crystal & space group & system & functional & remark & result \\
\hline
Se-doped InP (F-43m, 6.25% of P sites substituted, 1.2×10²¹ cm⁻³) & - & non-SOC calculation, ordered array of charge-neutral dopants, undoped r2SCAN+rVV10 cell parameters & r²SCAN & not checked against measurements & band velocity relative to the undoped band's (corrected for the array's band folding, at the Fermi surface) 1; spectral weight kept by the unfolded band (at the Fermi surface) 88 %; share of the band on Se (at the Fermi surface) 4.2 %; share of the band on the replaced atom before doping (at the Fermi surface) 2.6 % \\
the reaction N2H4* → NH2NH* + H* on Mo(110) precovered with 8.9 Cl per nm² & - & 1.12 nm² cell & optB88-vdW//rev-vdW-DF2 & the same calculation in rev-vdW-DF2 missed its lab check on clean surfaces' barriers; the barrier may be too high, as the path starts above the reactants' lowest state; the layer rearranges into a higher form than its reference, and a lower one may exist & energy of the transition state relative to the gas-phase reactant 0.67 eV; energy of the transition state less that on the clean surface, both relative to the gas 1.76 eV \\
zinc blende Al0.67Sc0.33N with In on 8.33% of the cation sites & - & stress-free, one quasi-random Al28Sc16In4N48 cell & r²SCAN+rVV10 & not checked against measurements & energy relative to the wurtzite phase 94.9 meV per formula unit \\
Cu & #225 & Mo-P pair (Mo on Cu's site and P on Cu's site), 3.58 Å pair in a 108-site cell, parent sites 3.57 Å apart, 4 host atoms common to both first shells & r²SCAN & this method missed its lab check on indium's pairs in Cu and Ag & binding energy (positive if they attract) -0.133 eV \\
a 6-atom Ru cluster on hydroxylated α-Al2O3(0001), with 15.3 bridging OH per nm² & - & lowest form found, unreacted with the surface & PBEsol & the same calculation in r2SCAN+rVV10 missed its lab check & energy per atom relative to the bulk metal 3.04 eV; binding energy per atom against free atoms (positive if bound) 4.73 eV; energy to split into adsorbed clusters of 4 and 2 atoms 6.03 eV; energy to split into adsorbed clusters of 3 and 3 atoms 7.61 eV \\
F in place of one Si atom 5.4 Å below the Si-terminated C49-TiSi2(021) surface & - & axes a < c < b & r²SCAN+rVV10 on rescaled rev-vdW-DF2 geometries & the same calculation in rev-vdW-DF2 missed its lab check on pure metals; the real surface would probably be partly covered by its own adatoms & substitution energy (F taken from gaseous HF minus ½ H2, Si returned to solid Si) 1.62 eV \\
clean ($\bar{1}$11) face of HfO$_2$ in the monoclinic phase & - & N atom (bonded to N and O) of intact adsorbed N2O, coverage = 0.76/nm2 & r²SCAN+rVV10 & - & bond length N-N 1.12 Å; bond length N-O 1.19 Å; height above the adsorbate-free surface's top heavy atom 1.9 Å \\
gas-phase reaction Cu(nacnac)(NMe3) → Cu(nacnac) + NMe3 & - & nacnac: N,N'-dimethyl-2,4-pentanediiminato & a collision-limit estimate on CCSD(T)//PBE0-D3(BJ) & not checked against measurements & log10 of an upper bound on the high-pressure rate constant in s⁻¹ (200 °C) 8.7; log10 of an upper bound on the high-pressure rate constant in s⁻¹ (300 °C) 10.4; log10 of an upper bound on the high-pressure rate constant in s⁻¹ (400 °C) 11.6 \\
gaseous SbMe2(NHMe) & - & name: dimethyl(methylamido)antimony & B2GP-PLYP-D3(BJ)//ωB97X-D3(BJ) & not checked against measurements & vertical ionization energy 8.39 eV; adiabatic ionization energy 7.52 eV \\
NBN adsorbed on Ru(0001) & - & - & rev-vdW-DF2 & - & net Bader charge on the adsorbate -1.25 e; work function change on adsorption (one adsorbate per 1.02 nm²) -0.04 eV; highest harmonic wavenumber of the adsorbate 1242 cm-1 \\
gaseous SiFClBr2⁻ & - & doublet, anion of: dibromochlorofluorosilane & ωB97X-D3(BJ) & - & Si-F distance 1.620 Å; Si-Cl distance 2.109 Å; Si-Br distance (center to ligand) 2.431 Å; Br-Si-Br angle 154 degrees; Br-Si-Cl angle 100 degrees; Br-Si-F angle 95 degrees \\
gaseous TaO2Cl & - & name: chlorodioxotantalum & ωB97X-D3(BJ) & - & zero-point energy 0.189 eV \\
α-cristobalite SiO$_2$(101) surface with 4.9 single silanols/nm² & - & etch step (*O)2SiF2 + CF4(g) → (*O)SiF3 + *OCF3 (CF4 breaking the Si-O back bond; once the site has reacted with 1 HF), 1.63 nm² supercell & rev-vdW-DF2//r²SCAN+rVV10 & r2SCAN+rVV10 missed its lab check on barriers & activation barrier (from the adsorbed state) 3.06 eV; transition-state energy (relative to the separated reactants) 2.87 eV; reverse barrier 2.54 eV; overall barrier (largest rise from any state to a later one) 3.06 eV \\
Al atom dissolved interstitially in amorphous LaAlO$_3$ & - & averaged over the lowest-energy site in each cell & r²SCAN+rVV10 on r²SCAN geometries & not checked against measurements; a learned potential made the glass; a charge between them is left out, as it didn't stay on the guest & transition level above valence band (+3/+1) 3.47 eV \\
YAgPb & P-62m & r2SCAN structure & HSE06 & - & product ρλ of resistivity and mean free path (constant mean free path, along a) 177 ×10⁻¹⁶ Ω m²; product ρλ of resistivity and mean free path (constant mean free path, along c) 74.2 ×10⁻¹⁶ Ω m²; product ρλ of resistivity and mean free path (constant mean free path, from the conductivity's mean over directions) 121 ×10⁻¹⁶ Ω m² \\
SiH$_2$Cl$_2$ adsorbed on the Si/Ti termination of Ti$_5$Si$_3$(0001) & - & - & rev-vdW-DF2 & this method missed its lab check; the program warned about an electronic state; some starts fell apart, so it may be short-lived & adsorption energy (negative if bound) -2.70 eV; formation energy (against HCl(g), SiH4(g) and H2(g)) -4.29 eV \\
dissociation of adsorbed CH$_2$NH$_2$ into adsorbed CH$_2$NH and H on the Al/Sc-terminated Al$_3$Sc(111) surface & - & - & harmonic transition-state theory on optB88-vdW//rev-vdW-DF2 & the same calculation in rev-vdW-DF2 missed its lab check on barriers & log10 of the forward rate constant in s⁻¹ (200 °C) 3.1; log10 of the forward rate constant in s⁻¹ (300 °C) 4.8; log10 of the forward rate constant in s⁻¹ (400 °C) 5.9; log10 of the backward rate constant in s⁻¹ (300 °C, per site at unit coverages) -1.6 \\
m-ZrO$_2$ & - & native zirconium interstitial, charge -1, spin 1/2, about C1 symmetry, nucleus: Zr with 7 O at 2.14 to 2.31 Å and 1 Zr at 2.67 Å, with the most spin & PBEsol on HSE06 geometries & - & net spin on the atom (in its Voronoi cell) 0.218 electrons \\
Mo(NH$_3$)(CO)$_2$* decomposition to Mo(NH$_2$)(CO)$_2$* + H* over Mo/N-terminated β-Mo$_2$N(001) & - & - & rev-vdW-DF2 & the surface itself rearranges & N-H distance in the transition state (breaking bond) 1.41 Å; magnitude of the transition state's imaginary frequency (rigid slab) 1255 cm-1; net Bader charge on the adsorbate in the transition state -1.18 e; zero-point correction to the forward barrier -0.13 eV \\
aqueous cleavage of the Si-Si bond of SiH3-SiH3 (a cluster model of silicon) by HF with H3O⁺ & - & adduct-free direct pathway, 1 M etchant as a preformed complex, 3 added explicit waters & r²SCAN-D4/SMD//B3LYP-D4 & this method missed its lab check & Gibbs energy barrier at 25 °C (largest rise from the reactants or any minimum reached first) 133.5 kJ/mol; log10 of the Eyring rate per bond in s⁻¹ (25 °C, 1 mol/L of preassociated etchant) -10.6 \\
a-InGaZnO$_4$ model prepared by cooling at 3 K/ps & - & O atom (bonded to 1 In, 1 Ga and 1 Zn; to 2 In, 1 Ga and 1 Zn without the defect; 3.51 Å from the defect) at interstitial H (charge -1; as a hydroxyl; nearest metals Zn at 2.5 Å, Zn at 2.6 Å, Ga at 2.7 Å, Zn at 2.8 Å and Ga at 3.2 Å) & HSE06 on r²SCAN geometries & such values missed their lab check; a learned potential made the glass; metals trap two of the electrons, and in HSE06 such forms are almost never as stable as charge +1; includes a lasting rearrangement of the glass & quadrupole coupling C_Q of ¹⁷O 4.89 MHz \\
gaseous SiMeBr3 & - & name: tribromo(methyl)silane & ωB97M-V//ωB97X-D3(BJ) & - & Br 4p share of the extra electron's orbital in the relaxed anion 42 %; Si 3s share of the extra electron's orbital in the relaxed anion 25 %; Si 3p share of the extra electron's orbital in the relaxed anion 25 %; root-mean-square radius of the extra electron's orbital in the relaxed anion 2.3 Å \\
fluorinated β-Ga$_2$O$_3$(010) with 11.6 F/nm² & - & reaction Ga* + 3 F* + 2 C2H6(g) → Ga vacancy + GaF(C2H5)2(g) + 2 HF(g) at a top Ga atom (originally bonded to 3 F and 2 O), surface unit cell of 1.37 nm² & r²SCAN+rVV10 & this method missed its lab check on which materials etch; the surface is metastable, as it has a lower form & overall reaction energy per atom removed 6.72 eV \\
amorphous indium gallium zinc oxide with an atomic ratio of In:Ga:Zn = 1:1:2 & - & O atom (bonded to 1 In, 1 Ga and 1 Zn at 1.81 to 2.13 Å), quenched sample no. 2, free of defects & r²SCAN with semicore states & such values missed their lab check; a learned potential made the glass & quadrupole coupling C_Q of ¹⁷O 4.07 MHz \\